DFT results

According to HSE, ordered HgSe<sub>0.75</sub>Te<sub>0.25</sub> [#160] has a calculated VBM–CBM gap of 0.00 eV.
According to r²SCAN, Sc<sub>2</sub>Au<sub>3</sub>Ag [#99] has a mean atomic volume of 18.4 Å³ per atom.
At the r²SCAN level, Na<sub>3</sub>InI<sub>5</sub>Cl [#1] shows an ε<sub>s</sub> of 9.2.
At the N12 level, Si<sub>6</sub>CSn<sub>4</sub>Ge [#1] (remark: doubtful: it includes the strain energy of another functional's geometry) shows a formation energy per atom of 0.29 eV atom⁻¹.
At the GGA-PBEsol level, TiMoN<sub>2</sub> [#141] shows a mean atomic volume of 9.6 Å³ per atom.
According to MS1, Ca<sub>4</sub>GeS<sub>5</sub> [#79] (remark: doubtful: the cell isn't fully relaxed) has a direction-averaged hole mass m<sub>h</sub> (harmonic mean) of 0.772 m_0.
According to PET-OMAD-S+D3(BJ) (machine-learned potential), CsRbCaH<sub>4</sub> [#107] has a lowest ω<sub>opt</sub>(Γ) (< 0 if imaginary) of 64.18 cm-1.
According to mBEEF, YPdAs [#186] has a formation energy per atom of -1.34 eV atom⁻¹.
According to GGA-PBEsol, Mg<sub>6</sub>Ti<sub>2</sub>NbPb<sub>3</sub> [#12] has a mean atomic volume of 20.1 Å³ per atom.
According to HSE, Y6Pt3AlGa2 [C2] has a D(E) averaged from about 0.4 eV below to about 0.4 eV above E<sub>F</sub> of 0.597 states/eV per atom and a ΔE<sub>mix</sub> vs. Amm2 Y<sub>2</sub>PtAl and Amm2 Y<sub>2</sub>PtGa of -1.531 meV/atom.
At the SCAN+rVV10 level, YRe<sub>2</sub>Ga<sub>2</sub>C [#123] (remark: doubtful: it includes the strain energy of another functional's geometry) shows a formation energy per atom of -0.33 eV atom⁻¹.
At the LDA level, Eu<sub>3</sub>Mg<sub>2</sub>Cu<sub>2</sub>P<sub>4</sub> [#164] shows a D(E) averaged from about 0.4 eV below to about 0.4 eV above E<sub>F</sub> of 1.807 states/eV per atom, a near-E<sub>F</sub> spin polarization of 94.75 % and a maximum spin magnetic moment on a single atom of 6.675 Bohr magnetons.
According to MS1, BaPtWO<sub>6</sub> [#149] has a mean atomic volume of 15.6 Å³ per atom.
According to HSE, PtAg<sub>3</sub> [#221] (uniaxial [111] strain of +1%) (remark: without LO-TO splitting) has a maximum zone-center phonon frequency (no LO-TO splitting) of 172 cm-1.
At the optB88-vdW level, CaCdAsH [P63mc] (+1% uniaxial strain along [11-20]) shows a calculated minimum direct energy gap of 1.248 eV.
According to MACE-MPA-0 (machine-learned potential), Sc<sub>6</sub>Tl<sub>2</sub>InS<sub>3</sub> [#12] (remark: without LO-TO splitting) has a maximum zone-center phonon frequency (no LO-TO splitting) of 332 cm-1.
According to GGA-PBEsol, ScZrCoZn [#99] (+1.5% shear deformation between [001] and [100]) has a net magnetization of 0.12 μ_B/atom.
According to r²SCAN+D3(BJ)-ATM, LaZrTaO6 [P-31c] (on the lattice of LaTiTaO6) has a lowest ω<sub>opt</sub>(Γ) (< 0 if imaginary) of 57.14 cm-1, a ⟨ε<sub>∞</sub>⟩ of 4.232, a polarization-averaged long-wavelength refractive index of 2.057 and an extraordinary minus ordinary refractive index of -0.124.
At the r²SCAN level, MgCdInBi [Pmmm] shows a formation energy per atom of -0.02 eV atom⁻¹.
According to r²SCAN+D4+SOC, CsRbMgCdP2 [Pmm2] has a mean atomic volume of 28.1 Å³ per atom.
At the r²SCAN level, Zr<sub>2</sub>Co<sub>2</sub>NiPd [#12] shows a formation energy per atom of -0.27 eV atom⁻¹.
According to BEEF-vdW, GaAl<sub>3</sub>Sb<sub>3</sub>As [#25] has a lowest ω<sub>opt</sub>(Γ) (< 0 if imaginary) of 59.26 cm-1.
At the r²SCAN level, TaCo [#63] shows a calculated VBM–CBM gap of 0.00 eV.
At the rVV10 level, NaTaOCl<sub>4</sub> [#5] (-0.8% equibiaxial strain in (100)) (remark: without LO-TO splitting) shows a maximum zone-center phonon frequency (no LO-TO splitting) of 502 cm-1.